Simulation summary

r²SCAN+D3(BJ) gives SbSeBr (space group P63mc) (on the lattice of SbSeCl) a calculated band gap E_g of 1.0 eV. Experimentally, unstrained SbSeBr (SbSI type, Pnma) has a band gap of 1.84 eV.

MACE-MPA-0 (machine-learned potential) predicts that WMnRuAl (space group F-43m) (remark: without LO-TO splitting) has a maximum zone-center phonon frequency (no LO-TO splitting) of 317 cm⁻¹.

GAM gives trigonal SrCu₂Se₂ (space group P3̄m1) a lowest zone-centre optic mode frequency (negative when imaginary) of -35.56 cm⁻¹.

DFT-HSE06 gives rhombohedral AuGaO₂ (space group R3̄m) (external pressure of 15 GPa) a calculated band gap E_g of 1.2 eV.

DFT (LDA) gives monoclinic PdAuZn₁₀ (space group C2/m) a cell volume per atom of 13 A^3/atom.

DFT (LDA) predicts that tetragonal Y₄Ge₂N (space group I4/mmm) has a calculated band gap E_g of 0.0 eV.

DFT-HSE06 gives cubic Rb₂ZnF₆ (space group Fm3̄m) (remark: doubtful: a missing or small moment may come from starting with too little spin, or none) a DOS near E_F (about ±0.2 eV) of 0.978 states/eV per atom.

vdW-DF3-opt2 gives orthorhombic BaO₃ (space group Aea2) a hole eff. mass (directional harmonic avg.) of 2.338 mₑ.